- ε-Bi2O3(110) surface, top layer BiO, then BiO and 2 O: r2SCAN specific surface energy 0.20 J/m2
- triclinic Ag2W2O7(011) surface (#2), top layer Ag, then O: r2SCAN specific surface energy 0.45 J/m2